MnNi4 (I4/mmm), (110) surface plane, 5.1 Å film by DFT (PBEsol) (remark: doubtful) => work function φ 5.04 eV
Laves phase Mg2Cu3Si, (10-10) surface plane, 12.9 Å film by DFT (r2SCAN) => work function φ 4.03 eV
Fe2CoAu (Pmmm), (110) surface, 6.4 Å film by DFT (PBEsol) => work function φ 4.97 eV
Na2CoRuO4 (C2/m), (010) surface, 6.1 Å film by DFT (PBEsol) => work function φ 3.17 eV
calcium hexaboride (CaB6) (Pm-3m), (110) surface plane, 11.7 Å film by DFT (r2SCAN) => work function φ 5.13 eV; vs experiment: CaB6 (Pm-3m): work function 2.86 eV (thermionic emitter)
NbZrCN (P4/mmm), (110) surface plane, 4.5 Å film by DFT (r2SCAN) => work function φ 2.67 eV
Mn2Cu3 (C2/m), (100) surface, 11.0 Å film by DFT (PBE) => work function φ 3.73 eV
ordered Ga0.4Al0.6 (C2/m), (010) surface plane, 5.9 Å film by DFT (PBE) => work function φ 4.24 eV